Calculated properties

Formula, Symmetry, Case, Method, Result
W2SnS5Se, -, 2D sheet, GGA-PBEsol, N(E) within ~0.2 eV of EF 0.230 states/eV per atom
A15 Mo3Pt, Pm-3n, -, LDA (VWN), N(E) within ~0.2 eV of EF 0.944 states/eV per atom
Ag2CdPb, Fm-3m, on the lattice of Li2CdPb, DFT-LDA, N(E) within ~0.2 eV of EF 0.303 states/eV per atom; Fermi velocity averaged over the Fermi surface 11.19 10⁵ m/s
IrCo3, "R-3m, #166", -, r2SCAN meta-GGA, N(E) within ~0.2 eV of EF 0.893 states/eV per atom; Fermi velocity averaged over the Fermi surface 3.877 10⁵ m/s; spin polarization P close to the Fermi level -66.86 %; largest local magnetic moment (spin contribution) 2.070 μ_B